Computed values

Q: What does dielectric-dependent PBE0 give for the interface between a-Ta0.6Zr0.4O2.3 and 4H-SiC (remark: a learned potential made the glass)?
A: The calculated gate dielectric bandgap is 5.49 eV.

Task: estimate the dielectric-dependent PBE0 result for the interface between a-Nb0.8Zr0.2O2.4 and 4H-SiC (remark: a learned potential made the glass).
Answer: calculated gate dielectric bandgap 5.12 eV